r²SCAN+rVV10 predicts that TaNbI6Br2 in C2 has an enthalpy of mixing ΔH_mix from the C2/m end members TaI₃Br and NbI₃Br of -2.135 meV atom⁻¹.